H3O⁺-assisted cleavage of the Ti–O bond by HF in water for the Ti(OH)F2-OTi(OH)3 cluster model of TiO2, via initial addition of the incoming ligand to the metal, 1 M etchant as a preformed complex, 3 added explicit waters; PBE0-D3(BJ)/SMD//B3LYP-D4 (remark: this method missed its lab check; includes the metal's uptake of water; the metal may hold too few waters; forms with a further bridge, which can be much lower, were left out); G_rel of the reactant complex (RC) at 25 °C, with the infinitely separated reactants set to zero -23.1 kJ mol⁻¹; ΔG‡(TS1) vs. separated reactants (Ti–F formation + H transfer, 25 °C) -4.6 kJ mol⁻¹; free-energy difference at 25 °C (first intermediate, with the bond intact and a non-water entering group attached to the metal, minus separated reactants) -59.6 kJ mol⁻¹; Gibbs free energy change from the isolated reactants to the second transition state (involving 2 H transfers) at 25 °C -24.8 kJ mol⁻¹; Gibbs free energy of the second intermediate (bond intact, new non-water ligand on the metal) relative to the separated reactants at 25 °C -37.9 kJ mol⁻¹; Gibbs free energy of TS3 (Ti-O bond cleavage) relative to the separated reactants at 25 °C -6.0 kJ mol⁻¹
silicon carbide (SiC) (P63mc), Al interstitial at the Si-core 30° basal Shockley partial dislocation, 4H polytype, Burgers vector 1/3⟨1-100⟩, line along ⟨11-20⟩, glide plane (0001), core structure: glide set, with its core atoms paired along the line, one defect per 12.3 Å of line; HSE06 on r2SCAN geometries (remark: the same calculation in r2SCAN missed its lab check in Si); Eb to the dislocation (Eb > 0 attractive), EF − E_VBM = 0.72 eV 1.36 eV; Eb to the dislocation (Eb > 0 attractive), EF − E_VBM = 2.96 eV 3.37 eV